First-principles data

HCOOH* → COOH* + H* on acac-precovered Mo(110) (2.3 acac/nm²), 1.75 nm² cell, acac: acetylacetonate
functional: harmonic transition-state theory on rev-vdW-DF2
remark: this method missed its lab check on clean surfaces' barriers; the layer has a lower arrangement that the search missed; any barrier to entering the layer is left out; the saddle is mainly another motion than the bond's breaking
base-10 logarithm of the reaction probability per incident gas molecule at 300 °C, if not blocked by the layer: 0.0

the reaction HCOOH* → HCOO* + H* on Ir(111) precovered with 2.5 Me-amd per nm², 1.61 nm² cell, Me-amd: N,N'-dimethylacetamidinate
functional: harmonic transition-state theory on rev-vdW-DF2
remark: this method missed its lab check on clean surfaces' barriers; the barrier may be too high, as the path starts above the reactants' lowest state; any barrier to entering the layer is left out
base-10 logarithm of the reaction probability per incident gas molecule at 300 °C, if not blocked by the layer: 0.0

reaction NiCp(NO)* → Ni(Cp)* + NO* on Ni-terminated δ-Ni2Si(100) (axes b < a < c) precovered with 4.8 I per nm², surface cell area 1.05 nm²
functional: harmonic transition-state theory on RPBE//rev-vdW-DF2
remark: no saddle was found on the path; may be too fast, as any rise to the separated fragments isn't counted
base-10 logarithm of the reaction probability per incident gas molecule at 300 °C, if not blocked by the layer: -12.3

the reaction Rh(Me-amd)(CO)2* → Rh(CO)2* + Me-amd* on Rh(111) precovered with 11.4 Al per nm², 1.57 nm² cell, Me-amd: N,N'-dimethylacetamidinate
functional: harmonic transition-state theory on optB88-vdW//rev-vdW-DF2
remark: the same calculation in rev-vdW-DF2 missed its lab check on clean surfaces' barriers; the layer has a lower arrangement that the search missed; the surface itself rearranges; the search may have missed a lower arrangement of the layer; no saddle, as the path falls straight to the products; may be too fast, as any rise to the separated fragments isn't counted
log10 of the fraction of gas-phase collisions with the surface that lead to reaction at 300 °C: 0.0

*CH3CH2I → *CH3CHI + *H on CO*-precovered Ru(0001), 9.8 CO* nm⁻², surface cell area 1.02 nm²
functional: harmonic transition-state theory on r²SCAN+rVV10//rev-vdW-DF2
remark: the same calculation in rev-vdW-DF2 missed its lab check on clean surfaces' barriers; any barrier to entering the layer is left out; further bonds break past the saddle
base-10 logarithm of the reaction probability per incident gas molecule at 300 °C, if not blocked by the layer: -0.8

the reaction HCl* → Cl* + H* on Si-terminated MnP-type RhSi(011) (axes b < a < c) precovered with 8.8 Cl per nm², 1.58 nm² cell
functional: harmonic transition-state theory on optB88-vdW//rev-vdW-DF2
remark: the same calculation in rev-vdW-DF2 missed its lab check on clean surfaces' barriers; the saddle has no imaginary mode on a rigid slab; any barrier to entering the layer is left out
base-10 logarithm of the reaction probability per incident gas molecule at 300 °C, if not blocked by the layer: -5.9

reaction Ru(CO)4* → Ru(CO)3* + CO* on Al-terminated RuAl(100) whose surface already holds 1.9 CH3CH(CH2)CH3 per nm², surface cell area 1.07 nm²
functional: harmonic transition-state theory on r²SCAN+rVV10//rev-vdW-DF2
remark: the same calculation in rev-vdW-DF2 missed its lab check on clean surfaces' barriers; may be too fast, as any rise to the separated fragments isn't counted
base-10 logarithm of the reaction probability per incident gas molecule at 300 °C, if not blocked by the layer: 0.0

decomposition of Al(CH3)2Cl* to Al(CH3)Cl* + CH3* on PF3-covered Al/Ni-terminated NiAl(110) at 3.2 PF3/nm², surface cell area 0.94 nm²
functional: harmonic transition-state theory on rev-vdW-DF2
remark: this method missed its lab check on clean surfaces' barriers; may be too fast, as any rise to the separated fragments isn't counted
base-10 logarithm of the reaction probability per incident gas molecule at 300 °C, if not blocked by the layer: -2.1

the reaction HCl* → Cl* + H* on Al/Rh-terminated RhAl(110) precovered with 6.9 Cl per nm², 1.01 nm² cell
functional: harmonic transition-state theory on rev-vdW-DF2
remark: this method missed its lab check on clean surfaces' barriers; any barrier to entering the layer is left out
base-10 logarithm of the reaction probability per incident gas molecule at 300 °C, if not blocked by the layer: -1.6

WSi2(112) surface reaction SiCl4* → SiCl3* + Cl* (tetragonal structure, Si-terminated slab, 14.5 at./nm² of preadsorbed Si), surface cell area 1.24 nm²
functional: harmonic transition-state theory on RPBE//rev-vdW-DF2
remark: the search may have missed a lower arrangement of the layer; the saddle is mainly another motion than the bond's breaking
log10 of the fraction of gas-phase collisions with the surface that lead to reaction at 300 °C: -11.7

Si2H6* dissociation into SiH3SiH2* and H* on the Si-terminated (112) surface of tetragonal MoSi2 with 6.5 preadsorbed Br atoms per nm², surface cell area 1.24 nm²
functional: harmonic transition-state theory on RPBE//rev-vdW-DF2
remark: the layer has a lower arrangement that the search missed; the surface itself rearranges
base-10 logarithm of the reaction probability per incident gas molecule at 300 °C, if not blocked by the layer: -23.0

SiH2Cl2* → SiHCl2* + H*, Ni/Si-terminated NiSi(111), 1.9 Me-amd nm⁻² precoverage, 1.54 nm² cell, Me-amd: N,N'-dimethylacetamidinate
functional: harmonic transition-state theory on rev-vdW-DF2
remark: this method missed its lab check on clean surfaces' barriers; the barrier may be too high, as the path starts above the reactants' lowest state; the layer rearranges into a higher form than its reference, and a lower one may exist; the search may have missed a lower arrangement of the layer; the saddle is mainly another motion than the bond's breaking
base-10 logarithm of the reaction probability per incident gas molecule at 300 °C, if not blocked by the layer: -2.8

reaction Al(N(CH3)2)3* → Al(N(CH3)2)2* + N(CH3)2* on Al-terminated θ-CuAl2(001) precovered with 1.1 iPr-amd per nm², 1.83 nm² cell, iPr-amd: N,N'-diisopropylacetamidinate
functional: harmonic transition-state theory on optB88-vdW//rev-vdW-DF2
remark: the same calculation in rev-vdW-DF2 missed its lab check on clean surfaces' barriers; may be too fast, as any rise to the separated fragments isn't counted
base-10 logarithm of the reaction probability per incident gas molecule at 300 °C, if not blocked by the layer: 0.0